DFT results

formula  space group  functional  MLIP-predicted bulk modulus (Reuss average) at 300 K [GPa]
Cs4SnTe4  I-42m  a learned potential, Reuss's bound at 300 K, on a structure that the potential relaxed and DFT didn't  12.5
Ge5Si3O16  Cmmm, no. 65  a learned potential, Reuss's bound at 300 K, on a structure that the potential relaxed and DFT didn't  270.4
W10O3N15  Cm, no. 8  a learned potential, Reuss's bound at 300 K, on a structure that the potential relaxed and DFT didn't  261.1
MoTcP2  P-6m2, no. 187  a learned potential, Reuss's bound at 300 K, on a structure that the potential relaxed and DFT didn't  224.9
Sr2HfS4  Pbam  a learned potential, Reuss's bound at 300 K, on a structure that the potential relaxed and DFT didn't  58.4